Simulation summary

According to r2SCAN molecular dynamics, a primary B recoil in BN [F-43m] (bonded to 4 N, 184-atom cell at 0 K, kicked along [1 1 0.17], 28° from pointing at a bonded neighbour, on a line that passes 0.3 Å from the B atom 2.5 Å ahead) (remark: not checked against measurements; from the kinematics of one head-on collision with a free atom) has a threshold H ion energy for any lasting displacement damage of 157 eV, a threshold He ion energy for any lasting displacement damage of 62.2 eV, a threshold B ion energy for any lasting displacement damage of 49.1 eV, a threshold F ion energy for any lasting displacement damage of 53.1 eV, a threshold Ar ion energy for any lasting displacement damage of 73.2 eV and a threshold As ion energy for any lasting displacement damage of 111 eV.